{"compound": "La₂YCBi", "space_group": "P4/mmm, tetragonal", "method": "r2SCAN+rVV10", "nearest-neighbour Y–C distance [Å]": 2.45, "nearest-neighbour La–C distance [Å]": 2.61, "nearest-neighbour La–Bi distance [Å]": 3.58}
{"compound": "Ir₃PdGa₄", "space_group": "P4/mmm, tetragonal", "method": "r²SCAN", "nearest-neighbour Ir–Ga distance [Å]": 2.63, "nearest-neighbour Pd–Ga distance [Å]": 2.63}
{"compound": "ZrIn₂Al", "space_group": "I4̄m2, tetragonal", "method": "r²SCAN", "nearest-neighbour In–Al distance [Å]": 2.95, "nearest-neighbour Zr–In distance [Å]": 2.95}
{"compound": "CsHg2F5", "space_group": "Immm", "method": "r²SCAN", "nearest-neighbour Hg–F distance [Å]": 2.26, "nearest-neighbour Cs–F distance [Å]": 2.98}
{"compound": "Sr₈Co₈O₂₃", "space_group": "Fmm2, orthorhombic", "method": "r2SCAN+U", "nearest-neighbour Co–O distance [Å]": 1.77, "nearest-neighbour Sr–O distance [Å]": 2.54}
{"compound": "LiTlHg2Br6", "space_group": "C2/c", "method": "r2SCAN+rVV10", "nearest-neighbour Li–Br distance [Å]": 2.48, "nearest-neighbour Hg–Br distance [Å]": 2.61, "nearest-neighbour Tl–Br distance [Å]": 3.20}
{"compound": "Tl2FeF6", "space_group": "P-1", "method": "r2SCAN+U", "nearest-neighbour Fe–F distance [Å]": 1.93, "nearest-neighbour Tl–F distance [Å]": 2.35}
{"compound": "NiRh₆Ga₅", "space_group": "Immm, orthorhombic", "method": "r²SCAN", "nearest-neighbour Rh–Ga distance [Å]": 2.54, "nearest-neighbour Ni–Rh distance [Å]": 2.60}
{"compound": "Hf3NbSe8", "space_group": "R-3m", "method": "r2SCAN+rVV10", "nearest-neighbour Nb–Se distance [Å]": 2.63, "nearest-neighbour Hf–Se distance [Å]": 2.66}
{"compound": "Y₃C₂", "space_group": "R3̄m, rhombohedral", "method": "r2SCAN+rVV10", "nearest-neighbour Y–C distance [Å]": 2.38}
{"compound": "FrRa2Co2F9", "space_group": "R3m", "method": "r2SCAN+U", "nearest-neighbour Co–F distance [Å]": 1.99, "nearest-neighbour Ra–F distance [Å]": 2.80, "nearest-neighbour Fr–F distance [Å]": 3.02}
{"compound": "Ti6AlGe", "space_group": "P-6m2", "method": "r²SCAN", "Ti–Ti nearest-neighbor distance [Å]": 2.77, "nearest-neighbour Ti–Ge distance [Å]": 2.80, "nearest-neighbour Ti–Al distance [Å]": 2.81}